First-principles data

Crystal	Symmetry	System	Method	Calculated smallest direct gap [eV]
SiSe2	C2	-	LC-ωPBE	8.192
In2Al4As5P	P3m1	using the Ga2Al4As5P cell parameters	evGW0@r2SCAN	2.147